compound & system & method & remark & E(TS) − E(adsorbed reactants) [eV] & ΔE‡ measured from the separated reactants [eV] & Ea,rev (from adsorbed products) [eV] \\
\hline
α-cristobalite SiO2(101) slab terminated by 4.9 single Si–OH groups per nm² of surface & etch step (*CH2)SiF(CH3)2 + HF(g) + H2O(g) → *CH3 + H2O(g) + SiF2(CH3)2(g) (HF breaking the last Si-C back bond, with H2O as the proton's relay), periodic slab with a lateral area of 1.63 nm² & HSE06-D3(BJ)//r2SCAN+rVV10 with a CCSD(T) cluster correction & r2SCAN+rVV10 missed its lab check on barriers & 2.21 & 1.05 & 3.15 \\